{"compound": "UCuRbS3", "space_group": "Cmcm, #63", "method": "r2SCAN meta-GGA", "Cu 3d partial density of states at the Fermi level per eV per Cu atom": 0.032, "U 6d partial density of states at the Fermi level per eV per U atom": 0.090, "U 5f partial density of states at the Fermi level per eV per U atom": 1.37, "S 3p partial density of states at the Fermi level per eV per S atom": 0.055}
{"compound": "Cd6CeLi", "space_group": "P4/mmm, #123", "method": "r2SCAN meta-GGA", "Ce 5d partial density of states at the Fermi level per eV per Ce atom": 1.16, "Ce 4f partial density of states at the Fermi level per eV per Ce atom": 0.31, "Cd 4d partial density of states at the Fermi level per eV per Cd atom": 0.006}